First-principles data

According to DFT (r2SCAN), a (101) slab of lenaite (silver iron sulfide) (top layer S, then Fe and, on the other side, top layer Ag, then S) has a mean surface energy of 0.56 J/m² and a mean tensile surface stress averaged over directions of -0.1 N/m. At the DFT (r2SCAN) level, a (001) slab of Nb₂LaN₃ (Immm) (top layer half a plane of LaN, then NbN) shows a mean surface energy of 1.45 J/m² and a mean tensile surface stress averaged over directions of 0.6 N/m. At the DFT (r2SCAN) level, a (110) slab of Ir₃InBa₄O₁₂ (C2/m) (top layer Ba, then O, 2 O, BaO and 2 O and, on the other side, top layer In, then Ba) shows a mean surface energy of 0.83 J/m² and a mean tensile surface stress averaged over directions of 0.7 N/m. According to r2SCAN+rVV10, a (110) slab of Hg₂MgS₃ (Cmc2₁) (top layer MgHgS₂, then MgHgS₂ and, on the other side, top layer HgS, then HgS) has a mean surface energy of 0.41 J/m² and a mean tensile surface stress averaged over directions of 0.1 N/m. According to DFT (r2SCAN), the (001) surface of Mg17GaAl11 (Cm) (ending in 2 Mg over 2 Al, Mg, 2 Mg, Mg and 3 Al and, on the other side, ending in 2 Mg over 2 Al, Mg, 2 Mg, Mg and GaAl2) has a mean surface energy of 0.71 J/m² and a mean tensile surface stress averaged over directions of 1.4 N/m. At the r2SCAN+rVV10 level, a (0001) slab of Bi₂CoTm₆ (P6̄2m) (top layer Tm₃Co, then Tm₃Bi₂ and, on the other side, top layer Tm₃Bi₂, then Tm₃Co) shows a mean surface energy of 1.27 J/m² and a mean tensile surface stress averaged over directions of 0.7 N/m. According to DFT (r2SCAN), a (0001) slab of Hf₄ScN₅ (R3̄m) (top layer Sc, then N and, on the other side, top layer N, then Hf, N, Hf, N and Hf) has a mean surface energy of 2.80 J/m² and a mean tensile surface stress averaged over directions of -3.3 N/m. According to DFT (r2SCAN), the (101) surface of LaZn2 (Imma) (ending in La over La and, on the other side, ending in 2 Zn over 2 Zn) has a mean surface energy of 1.16 J/m² and a mean tensile surface stress averaged over directions of 0.1 N/m. At the DFT (r2SCAN) level, a (112̄0) slab of ScZn₂SbO₆ (R3) (top layer O, then O and O and, on the other side, top layer 2 O, then O) shows a mean surface energy of 1.50 J/m², a filled surface states above valence top of 0.48 eV, an empty surface states below conduction bottom of 0.41 eV and a mean tensile surface stress averaged over directions of 1.7 N/m. At the DFT (r2SCAN) level, a (0001) slab of PbHgCa (P6₃/mmc) (top layer Ca, then HgPb and, on the other side, top layer HgPb, then Ca) shows a mean surface energy of 0.51 J/m² and a mean tensile surface stress averaged over directions of -0.3 N/m. At the DFT (r2SCAN) level, a (101̄1) slab of FeMn₃Si₄ (R3) (top layer MnSi, then MnSi and Fe and, on the other side, top layer Mn, then Si) shows a mean surface energy of 1.83 J/m² and a mean tensile surface stress averaged over directions of 1.6 N/m. According to r2SCAN+U, a (010) slab of V₄MnCoO₁₂ (P1) (top layer O (out of VO), then V (out of VO) and O and, on the other side, top layer O (out of VO), then V (out of VO) and 2 O) has a mean surface energy of 0.38 J/m², a filled surface states above valence top of 0.14 eV and a mean tensile surface stress averaged over directions of 0.5 N/m. At the DFT (r2SCAN) level, a (001) slab of ZnMg₅Y₆ (Cmmm) (top layer 3 Y, then Mg₂Zn and, on the other side, top layer 3 Mg, then 3 Y) shows a mean surface energy of 1.02 J/m² and a mean tensile surface stress averaged over directions of 1.5 N/m. According to DFT (r2SCAN), the (110) surface of A15 V3As (Pm-3n) (ending in As over V and, on the other side, ending in V over V and V) has a mean surface energy of 2.34 J/m² and a mean tensile surface stress averaged over directions of 2.7 N/m. According to r2SCAN+rVV10, a (111̄) slab of SnCdCu₂Te₃S (Cm) (top layer half a plane of Cd, then S and, on the other side, top layer half a plane of Cd, then Te) has a mean surface energy of 0.54 J/m² and a mean tensile surface stress averaged over directions of 0.1 N/m. According to DFT (r2SCAN), the (110) surface of La2Sc2O5 (Imma) (ending in LaO over O and, on the other side, ending in ScO over LaO) has a mean surface energy of 1.29 J/m² and a mean tensile surface stress averaged over directions of 0.5 N/m.